Within PBEsol on r2SCAN geometries, Be on Ta's site in amorphous Ni50Ta50 (mean over sites) (remark: the same calculation in r2SCAN missed its lab check; a learned potential made the glass; some hops differ from the host atom's; only 2 sites gave a value; sites were chosen for an easy hop of the host's atom) is found to have an activation energy offset from tantalum self-diffusion by vacancy hopping (migration energy difference minus vacancy binding energy) of 0.66 eV.

Within DFT-r2SCAN, Nb-for-Ta substitution in amorphous Cu50Ta50 (averaged over sites) (remark: this method missed its lab check; a learned potential made the glass; only 2 sites gave a value; sites were chosen for an easy hop of the host's atom) is found to have an activation energy offset from tantalum self-diffusion by vacancy hopping (migration energy difference minus vacancy binding energy) of -0.10 eV.